{"formula": "excess oxygen atom in a-Hf₄₁Si₁₁N₄₈", "case": "in one cell, at the most stable site, with nearby atoms Hf 2.13, Hf 2.18, Hf 2.21, Hf 2.34, Hf 2.35 Å away, without zero-point energy", "xc": "r²SCAN", "remark": "not checked against measurements; a learned potential made the glass", "E_sol (most stable site, per atom, vs. triplet O₂ gas) [eV]": -4.67}
{"formula": "amorphous InZnO_x (In/Zn = 5/1)", "case": "O atom (neighbours In at 2.02 Å (which has 4 O), In at 2.12 Å (6 O), In at 2.18 Å (6 O)), defect-free, quenched sample 1, 1 eV broadening, energy scale calibrated to ZnO's measured peak", "xc": "LAK with a full core hole on r2SCAN geometries", "remark": "such values missed their lab check; a learned potential made the glass", "O K-edge XANES onset energy at σ = 0.25 Mb [eV]": 531.05, "O K-edge XAS centroid (528–548 eV) [eV]": 538.23, "O K-edge NEXAFS peak position (1st of 2) [eV]": 532.8, "position of the 2nd of 2 oxygen K-edge absorption peaks [eV]": 538.1}
{"formula": "wurtzite ZnO", "case": "nitrogen substitutional on oxygen paired with a zinc vacancy defect, net spin 1 μB at charge 0 and 2 μB at charge -1, in a metastable form at charge 0", "xc": "HSE", "remark": "one charge is never the lowest (negative U); may be a broken-symmetry spin state; from an extrapolated curve; such barriers missed their lab check, and real ones can be far lower", "classical hole-capture energy barrier from the crossing of the configuration-coordinate curves, initial charge -1 [eV]": 0.03}
{"formula": "amorphous InGaZnO4 of low density (4.75 g/cm³)", "case": "O atom (bonded to 3 In; 3.38 Å from the defect) at an O vacancy with one H 3.0 Å away (charge -1; as H on metal; the missing O was bonded to 2 In and 1 Zn; the metals nearest to the vacant site are In at 1.4 Å, In at 2.4 Å, Zn at 2.6 Å, Ga at 3.1 Å and In at 3.7 Å)", "xc": "r²SCAN", "remark": "such values missed their lab check; a learned potential made the glass; metals trap two of the electrons, and in HSE06 such forms are almost never as stable as charge +1", "NQCC C_Q for ¹⁷O [MHz]": 5.79, "quadrupolar asymmetry": 0.71}
{"formula": "the reaction MoO(HCl)(NH)* → MoO(NH)* + HCl* on Mo/N-terminated β-Mo2N(001)", "xc": "harmonic transition-state theory on rev-vdW-DF2", "remark": "this method missed its lab check on barriers; the program warned about an electronic state; no saddle was found on the path", "log10 of the forward rate coefficient in s⁻¹ at 200 °C": 11.3, "log10 of the forward rate coefficient in s⁻¹ at 300 °C": 12.0, "log10 of the forward rate coefficient in s⁻¹ at 400 °C": 12.5, "log10 of the reverse rate coefficient in s⁻¹ per surface site at 300 °C, for unit coverages of the reacting species": 10.7}
{"formula": "a-Si:H (10% H, H₁₂Si₁₀₈ cell)", "case": "reaction Si-Si + CH3OH → Si-OCH3 + H-Si of one molecule with one Si-Si bond, at one 2.36 Å bond picked as typical, with the attacked Si bonded to 4 Si, and the leaving Si to 4 Si at angles of 88°, 102° and 111° to the bond", "xc": "transition-state theory on r2SCAN+rVV10", "remark": "not checked against measurements; a learned potential made the glass; some cells of the glass have a lower form; may be several orders of magnitude too high; the highest of 3 saddles; no tunnelling or back reaction", "log₁₀ of the pseudo-first-order rate constant per bond in s⁻¹, in equilibrium with gas at 1 bar and 25 °C": -44.9}
{"formula": "SiHCl(ads) → SiCl(ads) + H(ads) on the Rh(100) surface", "xc": "optB88-vdW//rev-vdW-DF2", "remark": "not checked against measurements", "ΔE of reaction with adsorbates at infinite separation [eV]": -1.17}
{"formula": "gas-phase dissociation ScCl3(NCMe) → ScCl3 + MeCN", "case": "NCMe: acetonitrile", "xc": "CCSD(T)//ωB97X-D3(BJ)", "remark": "not checked against measurements", "energy required to break the bond at T = 0 K [eV]": 1.49}
{"formula": "tetragonal SrTiO3", "sg": "I4/mcm", "case": "vacancy of Ti, net spin 1 μB at charge -3 and 0 μB at charge -4", "xc": "r²SCAN", "remark": "one charge is never the lowest (negative U); one charge would lose its carrier to a band; depends on the cell's size; may include a distortion of the host itself; such energies were too low in their lab check", "photon energy of vertical emission on electron capture at charge -3, if radiative [eV]": 0.88, "vertical optical transition energy for hole ionization at q = -3 [eV]": 1.43}
{"formula": "N vacancy in the near-interface region of SiO₂ on polar-face GaN", "case": "0.7 Å into the GaN from interface 2, the N face, (000-1), of GaN against SiO2, at a site bonded to 3 Ga + 1 Si", "xc": "HSE", "remark": "one site in one model; one charge is only metastable; the defect moves or rebonds away from this site; this method missed its lab check; includes rebonding", "configuration-coordinate difference ΔQ between the +1 and -1 charge states [amu^½ Å]": 12.2}
{"formula": "clean InN(112̄0) surface", "case": "reaction N2H4(g) → N2H3* + H* (dissociative adsorption; N2H3 goes to the In atom and H to the N atom) at two bonded surface atoms (bare In and bare N), 1.40 nm² cell", "xc": "HSE06-D3(BJ)//r2SCAN+rVV10", "remark": "r2SCAN+rVV10 missed its lab check on barriers; a higher saddle may lie on the way", "activation energy from the adsorbed state [eV]": 1.16, "transition state energy with respect to the isolated reactants [eV]": -0.83, "reverse activation energy from an intermediate [eV]": 0.62}
{"formula": "near-interface oxygen interstitial in SiO₂/Si(001) model 2", "case": "0.0 Å into the Si from interface 1, bonded to 2 Si at charge 0", "xc": "TASK", "remark": "one site in one model; shallow levels aren't counted; the defect moves or rebonds away from this site", "stable charge state throughout the Si band gap [e]": 0.00}